At the transition-state theory on optB88-vdW//r²SCAN+rVV10 level, (cyclopentadienyl)tris(dimethylamido)hafnium adsorbed on a full inhibitor layer of bis(dimethylamino)dimethylsilane (bound by SiMe2(NMe2)2 + H* → SiC4H12N* + C2H7N; 1.7 per nm²), less one molecule per cell, on amorphous HfO2 with 6.7 OH per nm² (1.19 nm² cell) (remark: not checked against measurements; one patch of a glass that a learned potential made; with estimated vibrations) shows an Arrhenius activation energy for molecular desorption (250 °C) of 1.60 eV, a base-10 logarithm of the rate constant for desorption of the intact molecule in s⁻¹ at 150 °C of 0.0, a base-10 logarithm of the rate constant for desorption of the intact molecule in s⁻¹ at 250 °C of 3.7 and a base-10 logarithm of the rate constant for desorption of the intact molecule in s⁻¹ at 350 °C of 6.1.

At the transition-state theory on rev-vdW-DF2//r²SCAN+rVV10 level, 3-hexyne adsorbed on non-crystalline SiO2 with 4.1 surface OH groups per square nanometer (simulation cell cross-section 1.45 nm²) (remark: not checked against measurements; one patch of a glass that a learned potential made; the slab has a lower form) shows an Arrhenius activation energy for molecular desorption (250 °C) of 0.71 eV, a base-10 logarithm of the rate constant for desorption of the intact molecule in s⁻¹ at 150 °C of 7.9, a base-10 logarithm of the rate constant for desorption of the intact molecule in s⁻¹ at 250 °C of 9.6, a base-10 logarithm of the rate constant for desorption of the intact molecule in s⁻¹ at 350 °C of 10.7 and a base-10 logarithm of the rate constant for desorption of the intact molecule in s⁻¹ at 450 °C of 11.4.

According to transition-state theory on r²SCAN+rVV10, 1,3-dimethylimidazol-2-ylidene adsorbed on NH2/NH-terminated amorphous Si3N4 (4.3 NH2/nm², 4.3 NH/nm²) (simulation cell cross-section 1.16 nm²) (remark: not checked against measurements; one patch of a glass that a learned potential made; the slab has a lower form) has an Arrhenius activation energy for molecular desorption (250 °C) of 0.84 eV, a base-10 logarithm of the Arrhenius A factor for non-dissociative desorption in s⁻¹ at 250 °C of 16.3, a base-10 logarithm of the rate constant for desorption of the intact molecule in s⁻¹ at 150 °C of 6.3, a base-10 logarithm of the rate constant for desorption of the intact molecule in s⁻¹ at 250 °C of 8.3, a base-10 logarithm of the rate constant for desorption of the intact molecule in s⁻¹ at 350 °C of 9.5 and a base-10 logarithm of the rate constant for desorption of the intact molecule in s⁻¹ at 450 °C of 10.4.

According to transition-state theory on r²SCAN+rVV10, Mo(CO)6 adsorbed on a full inhibitor layer of trichloro(propyl)silane (bound by Si(nPr)Cl3 + H* → SiC3H7Cl2* + HCl; 2.7 per nm²) on non-crystalline Al2O3 with 7.2 surface OH groups per square nanometer (simulation cell cross-section 1.11 nm²) (remark: not checked against measurements; one patch of a glass that a learned potential made; the slab has a lower form; with estimated vibrations) has an Arrhenius activation energy for molecular desorption (250 °C) of 0.60 eV, a base-10 logarithm of the Arrhenius A factor for non-dissociative desorption in s⁻¹ at 250 °C of 16.4, a base-10 logarithm of the rate constant for desorption of the intact molecule in s⁻¹ at 150 °C of 9.2, a base-10 logarithm of the rate constant for desorption of the intact molecule in s⁻¹ at 250 °C of 10.6 and a base-10 logarithm of the rate constant for desorption of the intact molecule in s⁻¹ at 350 °C of 11.5.